DFT results

## thulium scandium sulfide (Tm3ScS6) (space group C2/m, #12)
HSE06 hybrid DFT results
remark: 4f levels left out
calculated Eg: 2.40 eV

## La2SbO5 (space group P-1, #2)
r2SCAN+rVV10 results
calculated direct band gap: 3.08 eV

## palladium telluride (Pd7Te) (space group Fm-3m, #225), (100) face
r2SCAN meta-GGA results
surface energy per unit area: 1.33 J m-2

## HfMn3Co4 intermetallic (space group Im-3m, #229), (100) face
r2SCAN meta-GGA results
surface energy per unit area: 2.28 J m-2

## RuAu3P3 (space group P21/m)
r2SCAN+rVV10 results
ρ: 11.37 g/cc
energy above the lowest-energy combination of other phases: 80 meV per atom
atomization energy per atom: 4.38 eV per atom
density of states at the Fermi level: 0.23 per eV per atom

## Rb2Sr2Au3Bi (space group R-3m)
r2SCAN+rVV10 results
volume per atom: 31.0 A^3/atom

## indium niobium oxide (In2NbO3) (space group P1, #1)
r2SCAN meta-GGA results
ρ: 6.38 g/cc
energy above the lowest-energy combination of other phases: 26 meV per atom
atomization energy per atom: 5.23 eV per atom
density of states at the Fermi level: 0.15 per eV per atom

## mercury niobium selenide (HgNbSe3) (space group P2_1, #4)
r2SCAN+rVV10 results
volume per atom: 25.2 A^3/atom

## Al3NTe3 (space group Imm2, #44)
r2SCAN+rVV10 results
ρ: 4.51 g/cc
energy above the lowest-energy combination of other phases: 118 meV per atom
atomization energy per atom: 4.10 eV per atom

## VMoS4F (space group P1)
r2SCAN+rVV10 results
ρ: 3.90 g/cc
energy above the lowest-energy combination of other phases: 73 meV per atom
atomization energy per atom: 4.74 eV per atom
density of states at the Fermi level: 0.25 per eV per atom

## manganese germanide (Mn5Ge) (space group Cmmm, #65)
r2SCAN meta-GGA results
ρ: 6.90 g/cc
energy above the lowest-energy combination of other phases: 23 meV per atom
atomization energy per atom: 3.42 eV per atom
density of states at the Fermi level: 0.66 per eV per atom

## FeNiSbAs (space group Pmn21), double counting: fixed, bands: r2scan, kelvin: 600
r2SCAN+DMFT at 600 K with a fixed double counting results
magnetic-ion contribution to the states at the poorer edge of the DMFT gap (0 if there is no gap or a wide band sets it): 0.00 %

## Be4Ge5Sb6Se (space group F-43m, #216)
HSEsol results
magnetization M: 0.00 Bohr magnetons per atom

## Co3AsP (space group P2_1/m, #11)
r2SCAN+rVV10 results
formation energy per atom: -0.22 eV per atom

## Ge2WSe7 (space group P2)
r2SCAN meta-GGA results
ρ: 5.22 g/cc
energy above the lowest-energy combination of other phases: 29 meV per atom
atomization energy per atom: 3.69 eV per atom

## NiTe7O15 (space group P1)
r2SCAN+rVV10 results
ρ: 5.72 g/cc
energy above the lowest-energy combination of other phases: 91 meV per atom
atomization energy per atom: 3.88 eV per atom

## scandium molybdenum oxide (ScMoO2) (space group P-1, #2)
r2SCAN meta-GGA results
maximum local magnetic moment: 1.41 μ_B
spontaneous magnetization: 0.00 T
unsigned degree of spin polarisation at EF: 0.00 %
energy by which FM order is favored over the best competing order: -114 meV per magnetic atom

## CoBSe3 (space group C2/m, #12)
r2SCAN+rVV10 results
magnetization M: 0.07 Bohr magnetons per atom

## KSbN2 (space group I-42d)
r2SCAN+rVV10 results
volume per atom: 17.4 A^3/atom

## K4S2CO3 (space group P-6m2, #187)
HSE06 hybrid DFT results
calculated Eg: 3.43 eV

## FeSiN2 (space group Pna2_1, #33)
HSE06 hybrid DFT results
calculated Eg: 3.44 eV

## CoRu3 intermetallic (space group P-6m2, #187)
r2SCAN meta-GGA results
calculated Eg: 0.00 eV

## CaCu5-type Fe5Y (space group P6/mmm, #191)
r2SCAN meta-GGA results
B0: 119 GPa

## Ca3Co2O5 (space group Pmn21)
r2SCAN+U results
maximum local magnetic moment: 2.48 μ_B
spontaneous magnetization: 0.00 T
energy by which FM order is favored over the best competing order: -40 meV per magnetic atom